r2SCAN + Boltzmann transport with a constant relaxation time run on Pd3Si in Pnma, r2SCAN structure, axes c < a < b (remark: this method missed its lab check on Hall coefficients for a constant mean free path) finished: ordinary weak-field Hall coefficient at 295 K (negative if electron-like) (field along a) = 13.1 ×10⁻¹⁰ m³/C, ordinary weak-field Hall coefficient at 295 K (negative if electron-like) (field along b) = -9.63 ×10⁻¹⁰ m³/C, ordinary weak-field Hall coefficient at 295 K (negative if electron-like) (field along c) = 8.70 ×10⁻¹⁰ m³/C, ordinary weak-field Hall coefficient at 295 K (negative if electron-like) (averaged over directions) = 4.05 ×10⁻¹⁰ m³/C
r2SCAN + Boltzmann transport with a constant relaxation time run on Hf2PdSb3 (hafnium palladium antimonide) in #115, r2SCAN lattice parameters and atomic positions (remark: this method missed its lab check on Hall coefficients for a constant mean free path; so anisotropic that a polycrystal's value can lie far from the mean) finished: ordinary weak-field Hall coefficient at 295 K (negative if electron-like) (field along a) = 5.96 ×10⁻¹⁰ m³/C, ordinary weak-field Hall coefficient at 295 K (negative if electron-like) (field along c) = -1.05 ×10⁻¹⁰ m³/C, ordinary weak-field Hall coefficient at 295 K (negative if electron-like) (averaged over directions) = 3.63 ×10⁻¹⁰ m³/C
r2SCAN + Boltzmann transport with a constant mean free path run on Y3Ni7B2 in P63/mmc, r2SCAN structure (remark: this method missed its lab check) finished: ordinary weak-field Hall coefficient at 295 K (negative if electron-like) (field along a) = -5.69 ×10⁻¹⁰ m³/C, ordinary weak-field Hall coefficient at 295 K (negative if electron-like) (field along c) = -4.91 ×10⁻¹⁰ m³/C, ordinary weak-field Hall coefficient at 295 K (negative if electron-like) (averaged over directions) = -5.43 ×10⁻¹⁰ m³/C
HSE06 + Boltzmann transport with a constant mean free path run on Mg-Au compound Mg3Au in #185, r2SCAN lattice parameters and atomic positions (remark: the same calculation in r2SCAN missed its lab check; a component's sign depends on the scattering that is assumed; may not be converged) finished: ordinary weak-field Hall coefficient at 295 K (negative if electron-like) (field along a) = 2.76 ×10⁻¹⁰ m³/C, ordinary weak-field Hall coefficient at 295 K (negative if electron-like) (field along c) = -0.602 ×10⁻¹⁰ m³/C, ordinary weak-field Hall coefficient at 295 K (negative if electron-like) (averaged over directions) = 1.64 ×10⁻¹⁰ m³/C
LAK + Boltzmann transport with a constant relaxation time run on Pd3S (palladium sulfide) in #63, structure optimized with r2SCAN, axes chosen so that a > c > b (remark: the same calculation in r2SCAN missed its lab check on Hall coefficients for a constant mean free path; the mean Hall coefficient's sign depends on the scattering that is assumed; so anisotropic that a polycrystal's value can lie far from the mean) finished: ordinary weak-field Hall coefficient at 295 K (negative if electron-like) (field along a) = -15.1 ×10⁻¹⁰ m³/C, ordinary weak-field Hall coefficient at 295 K (negative if electron-like) (field along b) = -2.11 ×10⁻¹⁰ m³/C, ordinary weak-field Hall coefficient at 295 K (negative if electron-like) (field along c) = -1.26 ×10⁻¹⁰ m³/C, ordinary weak-field Hall coefficient at 295 K (negative if electron-like) (averaged over directions) = -6.17 ×10⁻¹⁰ m³/C
r2SCAN + spin-orbit coupling + Boltzmann transport with a constant relaxation time run on pyrite-type platinum dibismuthide in #205, r2SCAN lattice parameters and atomic positions (remark: the same calculation in r2SCAN missed its lab check on Hall coefficients for a constant mean free path; without dispersion, so weakly bound layers or chains may lie too far apart; the mean Hall coefficient's sign depends on the scattering that is assumed) finished: ordinary weak-field Hall coefficient at 295 K (negative if electron-like) = 25.9 ×10⁻¹⁰ m³/C
LAK + Boltzmann transport with a constant relaxation time run on Hg3Tl in Pm-3m, r2SCAN structure (remark: the same calculation in r2SCAN missed its lab check on Hall coefficients for a constant mean free path) finished: ordinary weak-field Hall coefficient at 295 K (negative if electron-like) = -4.56 ×10⁻¹⁰ m³/C
LAK + Boltzmann transport with a constant relaxation time run on O6Re2Sb in #15, structure optimized with r2SCAN, axes chosen so that a > c > b (remark: the same calculation in r2SCAN missed its lab check on Hall coefficients for a constant mean free path; so anisotropic that a polycrystal's value can lie far from the mean; numerically unsure, as it hardly conducts in one direction) finished: ordinary weak-field Hall coefficient at 295 K (negative if electron-like) (averaged over directions) = -5.42 ×10⁻¹⁰ m³/C
r2SCAN + Boltzmann transport with a constant mean free path run on BGe3Nb5 in #193, r2SCAN lattice parameters and atomic positions (remark: this method missed its lab check; a component's sign depends on the scattering that is assumed; the bands' parts of the mean Hall coefficient nearly cancel, so unequal scattering could change even its sign) finished: ordinary weak-field Hall coefficient at 295 K (negative if electron-like) (field along a) = -1.15 ×10⁻¹⁰ m³/C, ordinary weak-field Hall coefficient at 295 K (negative if electron-like) (field along c) = 1.97 ×10⁻¹⁰ m³/C, ordinary weak-field Hall coefficient at 295 K (negative if electron-like) (averaged over directions) = -0.110 ×10⁻¹⁰ m³/C
r2SCAN + spin-orbit coupling + Boltzmann transport with a constant mean free path run on L12 LuPt3, r2SCAN lattice parameters and atomic positions (remark: the same calculation in r2SCAN missed its lab check) finished: ordinary weak-field Hall coefficient at 295 K (negative if electron-like) = 2.74 ×10⁻¹⁰ m³/C
HSE06 + Boltzmann transport with a constant relaxation time run on C49-titanium disilicide, after r2SCAN structural relaxation, unit cell with a < c < b (remark: the same calculation in r2SCAN missed its lab check on Hall coefficients for a constant mean free path; a component's sign depends on the scattering that is assumed; so anisotropic that a polycrystal's value can lie far from the mean) finished: ordinary weak-field Hall coefficient at 295 K (negative if electron-like) (field along a) = -14.1 ×10⁻¹⁰ m³/C, ordinary weak-field Hall coefficient at 295 K (negative if electron-like) (field along b) = -1.88 ×10⁻¹⁰ m³/C, ordinary weak-field Hall coefficient at 295 K (negative if electron-like) (field along c) = -3.88 ×10⁻¹⁰ m³/C, ordinary weak-field Hall coefficient at 295 K (negative if electron-like) (averaged over directions) = -6.63 ×10⁻¹⁰ m³/C
HSE06 + Boltzmann transport with a constant mean free path run on hexagonal GePd2 in #189, r2SCAN lattice parameters and atomic positions (remark: the same calculation in r2SCAN missed its lab check; the mean Hall coefficient's sign depends on the scattering that is assumed) finished: ordinary weak-field Hall coefficient at 295 K (negative if electron-like) (field along a) = 4.92 ×10⁻¹⁰ m³/C, ordinary weak-field Hall coefficient at 295 K (negative if electron-like) (field along c) = -4.01 ×10⁻¹⁰ m³/C, ordinary weak-field Hall coefficient at 295 K (negative if electron-like) (averaged over directions) = 1.95 ×10⁻¹⁰ m³/C